Crystal & Symmetry & Case & Theory & Remark & Result \\
\hline
HgCdO2 & R-3m & (10-14) face, top layer O, then HgCd, from the bulk band edges & DFT-HSE06 & - & ionization potential 7.31 eV \\
BaV2O6 (barium metavanadate) & C222 & vacant barium site (Va_Ba), Wyckoff 2a (0, 0, 0), at the chemical potential limit that most favors the defect & r2SCAN with HSE06 band edges & further charges may be stable & formation energy (charge +3, Fermi level at VBM) -0.31 eV; formation energy (charge +2, Fermi level at VBM) 0.88 eV; formation energy (charge 0, Fermi level at VBM) 3.23 eV; formation energy (charge -2, Fermi level at VBM) 6.33 eV \\
D022 TaPd3 & - & neutral vacant tantalum site (Va_Ta), in the tantalum-rich limit & DFT-r2SCAN & - & defect formation energy without geometry optimisation 2.79 eV; variation of the total magnetic moment 0.0 μ_B \\
wurtzite gallium mononitride & P63mc & boron-germanium pair (B_Ga–Ge_Ga) & DFT-r2SCAN & - & relative energy of the most stable configuration found at 4.5 Å separation (q = +1, closest pair set to zero) -0.06 eV \\
Mg3CdSe4 & P-43m & (210) face, top layer a half layer of MgCd, then 2 Se, from the bulk band edges & r2SCAN+rVV10 & - & ionization potential 6.52 eV \\
A15 Nb3Ga & - & (211) face, top layer Nb, then NbGa & DFT-r2SCAN & - & shift of the outer Nb atoms toward the vacuum, relative to the slab midplane -0.27 angstrom \\
MgBe2Te3 & Cc & substitutional aluminum on the magnesium site (Al_Mg), growth conditions most conducive to defect formation & r2SCAN+rVV10 with HSE06 band edges & - & formation energy (charge +1, Fermi level at VBM) -1.18 eV; formation energy (charge -1, Fermi level at VBM) 3.68 eV \\
MgZnSe2 & Pmc21 & interstitial Mg, in the growth that favours it most & r2SCAN+rVV10 with HSE06 band edges & further charges may be stable & formation energy with the Fermi level at midgap 1.34 eV \\
NiCr2Se4 & C2/m & (100) face, top layer a half layer of Ni, then Se, from the bulk band edges & DFT-r2SCAN & - & CBM depth below vacuum 4.79 eV \\
Cs3AlP2 & P21/c & (100) face, top layer Cs, then Cs and P, from the bulk band edges & r2SCAN+rVV10 & - & ionization potential 2.11 eV \\
Hg4BeSe5 & I-4 & substitutional nitrogen on the selenium site (N_Se), Wyckoff site 8g, x = 0.08, y = 0.82, z = 0.79, growth conditions minimizing the defect's E_form & r2SCAN+rVV10 with HSE06 band edges & further charges may be stable & formation energy (charge +1, Fermi level at VBM) 3.45 eV; formation energy (charge -1, Fermi level at VBM) 3.57 eV \\
Bi2TiO5 & Pnma & (100) face, top layer O, then O and Bi & DFT-r2SCAN & - & γ_surf 0.73 J/m² \\
CaxLa1−xNi2Ge2 (x = 0.75) & I4/mmm & configurationally random alloy & DFT-r2SCAN & - & ΔE_mix 1.6 meV per atom; ΔH_mix/[x(1 − x)] 0.043 eV per shared site; D_calc 6.53 g/cm³; volume expansion relative to Vegard's rule 0.3 % \\
GeVO4 & I41md & (100) surface, ending in O over GeVO2 & r2SCAN+U & - & energy of occupied surface states above the valence band maximum 0.91 eV; direction-averaged surface stress (tensile positive) 2.4 N/m \\
pyroxene CaZnGe2O6 & - & substitutional europium on the calcium site (Eu_Ca) & r2SCAN with HSE06 band edges & - & unpaired-spin count for q = +1 6; unpaired-spin count for q = 0 7 \\
Nb0.75Ti2.25Se4 & P63/m & configurationally random alloy & DFT-r2SCAN & - & volume 21.9 Å3/atom \\